First-principles data

According to r2SCAN, the (100) surface of Zr4TiAgIn2 (I4/mcm) has a surface formation energy of 1.64 J/m^2. At the r2SCAN level, the (11-20) facet of Zn3BeS4 (R3m, No. 160) shows a surface formation energy of 0.49 J/m^2.